Simulation summary

When Mg3NbNi8Ga3Ge (Pm-3m, No. 221) is calculated with a learned potential, quasi-harmonic to first order, on a structure that the potential relaxed and DFT didn't, the mean linear thermal expansion at 300 K by a learned potential is 15.2 10⁻⁶/K, the mean linear thermal expansion from 300 to 1000 K by a learned potential is 15.9 10⁻⁶/K, the mean Grüneisen parameter at 300 K by a learned potential is 2.10, the thermal pressure coefficient at 300 K by a learned potential is 6.31 MPa/K, the thermal expansion along a at 300 K by a learned potential is 15.2 10⁻⁶/K and the thermal expansion along b at 300 K by a learned potential is 15.2 10⁻⁶/K. We ran a learned potential, quasi-harmonic to first order, on a structure that the potential relaxed and DFT didn't on PON (phosphorus oxynitride) (I-43m, No. 217) and found that its mean linear thermal expansion at 300 K by a learned potential is 5.6 10⁻⁶/K, its mean linear thermal expansion from 300 to 1000 K by a learned potential is 7.8 10⁻⁶/K, its mean Grüneisen parameter at 300 K by a learned potential is 0.22, its thermal pressure coefficient at 300 K by a learned potential is 0.27 MPa/K, its thermal expansion along a at 300 K by a learned potential is 5.6 10⁻⁶/K and its thermal expansion along b at 300 K by a learned potential is 5.6 10⁻⁶/K. When MgP2N4 (R-3, No. 148) is calculated with a learned potential, quasi-harmonic to first order, on a structure that the potential relaxed and DFT didn't, the mean linear thermal expansion at 300 K by a learned potential is 1.6 10⁻⁶/K, the mean linear thermal expansion from 300 to 1000 K by a learned potential is 3.1 10⁻⁶/K, the mean Grüneisen parameter at 300 K by a learned potential is 0.43, the thermal pressure coefficient at 300 K by a learned potential is 0.93 MPa/K, the thermal expansion along a at 300 K by a learned potential is 0.9 10⁻⁶/K and the thermal expansion along b at 300 K by a learned potential is 0.9 10⁻⁶/K. We ran a learned potential, quasi-harmonic to first order, on a structure that the potential relaxed and DFT didn't on Ti3Fe2Ga (Fd-3m, No. 227) and found that its mean linear thermal expansion at 300 K by a learned potential is 10.2 10⁻⁶/K, its mean linear thermal expansion from 300 to 1000 K by a learned potential is 10.9 10⁻⁶/K, its mean Grüneisen parameter at 300 K by a learned potential is 1.65, its thermal pressure coefficient at 300 K by a learned potential is 4.37 MPa/K, its thermal expansion along a at 300 K by a learned potential is 10.2 10⁻⁶/K and its thermal expansion along b at 300 K by a learned potential is 10.2 10⁻⁶/K. Experimentally, BN (hexagonal, graphite-like, P63/mmc) has a linear thermal expansion coefficient of -2.8 10⁻⁶/K (in the basal plane, 293 K). Experimentally, BN (α (hexagonal), P63/mmc) has a linear thermal expansion coefficient of 2.7 10⁻⁶/K (ceramic). We ran a learned potential, quasi-harmonic to first order, on a structure that the potential relaxed and DFT didn't on BN (boron nitride) (P4_2/mnm, No. 136) and found that its mean linear thermal expansion at 300 K by a learned potential is -0.8 10⁻⁶/K, its mean linear thermal expansion from 300 to 1000 K by a learned potential is 0.8 10⁻⁶/K, its mean Grüneisen parameter at 300 K by a learned potential is -0.30, its thermal pressure coefficient at 300 K by a learned potential is -0.43 MPa/K, its thermal expansion along a at 300 K by a learned potential is -0.4 10⁻⁶/K and its thermal expansion along b at 300 K by a learned potential is -0.4 10⁻⁶/K. We ran a learned potential, quasi-harmonic to first order, on a structure that the potential relaxed and DFT didn't on Mg3WO6 (Pc, No. 7) and found that its mean linear thermal expansion at 300 K by a learned potential is 9.1 10⁻⁶/K, its mean linear thermal expansion from 300 to 1000 K by a learned potential is 11.0 10⁻⁶/K, its mean Grüneisen parameter at 300 K by a learned potential is 1.41 and its thermal pressure coefficient at 300 K by a learned potential is 4.26 MPa/K. We ran a learned potential, quasi-harmonic to first order, on a structure that the potential relaxed and DFT didn't on Mg6Ni16As7 (Fm-3m, No. 225) and found that its mean linear thermal expansion at 300 K by a learned potential is 14.8 10⁻⁶/K, its mean linear thermal expansion from 300 to 1000 K by a learned potential is 15.6 10⁻⁶/K, its mean Grüneisen parameter at 300 K by a learned potential is 2.10, its thermal pressure coefficient at 300 K by a learned potential is 6.22 MPa/K, its thermal expansion along a at 300 K by a learned potential is 14.8 10⁻⁶/K and its thermal expansion along b at 300 K by a learned potential is 14.8 10⁻⁶/K. When Ni7Cd6 (R-3m, No. 166) is calculated with a learned potential, quasi-harmonic to first order, on a structure that the potential relaxed and DFT didn't, the mean linear thermal expansion at 300 K by a learned potential is 16.1 10⁻⁶/K, the mean linear thermal expansion from 300 to 1000 K by a learned potential is 16.6 10⁻⁶/K, the mean Grüneisen parameter at 300 K by a learned potential is 2.09, the thermal pressure coefficient at 300 K by a learned potential is 5.68 MPa/K, the thermal expansion along a at 300 K by a learned potential is 16.0 10⁻⁶/K and the thermal expansion along b at 300 K by a learned potential is 16.0 10⁻⁶/K.